DFT results

When OH(ads) on Mo(110) with an initial acetylacetonate coverage of 2.3 per nm² (1.75 nm² cell, acac: acetylacetonate) is calculated with optB88-vdW//rev-vdW-DF2 (remark: the same calculation in rev-vdW-DF2 missed its lab check on clean surfaces; the layer rearranges into a lower form than its reference; the clean surface's cell may differ in width), the E_ads − E_ads(clean surface), positive if weaker is 0.19 eV.

We ran rev-vdW-DF2 on CH₂CH₂OH/Ir(111) precovered with hfac at a density of 1.9 nm⁻² (1.61 nm² cell, hfac: hexafluoroacetylacetonate) (remark: this method missed its lab check on clean surfaces; the clean surface's cell may differ in width) and found that its E_ads − E_ads(clean surface), positive if weaker is -0.07 eV.

We ran rev-vdW-DF2 on Ru(cyclo[CH2CHCHCHCHCH]) adsorbed on Ru(0001) precovered with 3.9 CO per nm² (1.02 nm² of surface per periodic cell) (remark: this method missed its lab check on clean surfaces; it binds differently on the clean surface) and found that its E_ads − E_ads(clean surface), positive if weaker is 0.00 eV.

We ran RPBE//rev-vdW-DF2 on H₂ adsorbed on Rh(211) already carrying 5.6 Cl adatoms per square nanometre (1.07 nm² of surface per periodic cell) (remark: the same calculation in rev-vdW-DF2 missed its lab check on clean surfaces; it may split as it lands) and found that its E_ads − E_ads(clean surface), positive if weaker is 0.37 eV.